DFT results

Formula  Space group  System  Theory  Result
FeGe  P4/mmm, #123  (111) face  r2SCAN meta-GGA  surface energy per unit area 0.14 J/m²
Ba$_4$Ta$_6$O$_{19}$  I23, #197  -  r2SCAN meta-GGA  bulk modulus K 91 GPa
LuBiMg$_2$O$_6$  R3, #146  -  r2SCAN meta-GGA  atomic volume 12.1 Å³/atom
LaMn2AsN  Cmcm  (112) surface  r2SCAN meta-GGA  adsorption energy of intact NH$_3$ (r²SCAN) -0.82 eV